Computed values

hafnium niobium carbide (HfNb₂C₂) [R3̄m, no. 166], (0001) surface by r2SCAN meta-GGA → surface energy 2.6 J/m²
AlLiMgMo₃O₁₂ [R3̄, no. 148], (011̄2) surface by r2SCAN meta-GGA → surface energy 0.4 J/m²
calcium lanthanum silver fluoride (Ca₂LaAgF₈) [I4/mmm, no. 139], (213) surface by r2SCAN meta-GGA → surface energy 0.6 J/m²
gadolinium yttrium oxide (Gd₃YO₆) [R3̄, no. 148], (0001) surface by r2SCAN meta-GGA → surface energy 1.3 J/m²
Ca-Pt-In compound CaPtIn₂ [Cmcm, no. 63], (112) surface by r2SCAN meta-GGA → surface energy 0.9 J/m²
hafnium vanadium silicide (Hf₅VSi₄) [P4/m, no. 83], (001) surface by r2SCAN meta-GGA → surface energy 2.5 J/m²
RbSb₂Se₄ [P1̄, no. 2], (101̄) surface by r2SCAN+rVV10 → surface energy 0.2 J/m²
sodium cadmium iodide (Na₆CdI₈) [Fm3̄m, no. 225], (311) surface by r2SCAN meta-GGA → surface energy 0.2 J/m²